Simulation summary

Q: What does DFT-PBEsol give for N at an interstitial site in zinc-blende boron phosphide [No. 216] (q = -1) (remark: from a small supercell, whose images affect the defect strongly)?
A: The distance from N to B (the nearest B) is 1.41 Å, the distance from N to P (the nearest P) is 1.58 Å, the distance from N to P (the 2nd nearest P) is 2.19 Å and the distance from N to B (the 2nd nearest B) is 2.39 Å.